DFT results

wurtzite ZnO alloyed with Ca at 8.33% of the cation sites, (0001) film with ε_xx = ε_yy = -2% in the film plane, one Zn44Ca4O48 SQS supercell, all dipoles reversed together via the layered hexagonal structure by r2SCAN+rVV10 (remark: this method missed its lab check; real films switch at far lower fields) => intrinsic coercive field from max. dE/dP along the path, forward switching 37.4 MV/cm, backward intrinsic coercive field (maximum-slope estimate from the switching path) 37.4 MV/cm
monoclinic hafnium oxide [P21/c], (Ca_Hf–N_O) defect complex, charge +2, spin 1/2, on the O site with 3 Hf at a mean 2.08 Å, about C1 symmetry, nucleus: N with 2 O at 1.35 to 1.36 Å, 2 Hf at 2.38 to 2.60 Å and 1 Ca at 2.49 Å, part of the defect and with the most spin by hybrid DFT (HSE06) => a_iso(¹⁴N) 40.4 MHz, ¹⁴N dipolar HFCC A_dip (A∥ = A_iso + 2A_dip) 38.8 MHz, ¹⁴N quadrupole coupling constant e²qQ/h 4.98 MHz, electric field gradient asymmetry parameter 0.29, net spin within the atom's Voronoi cell 0.627 electrons, s-orbital spin population in the atom's PAW sphere 0.022 electrons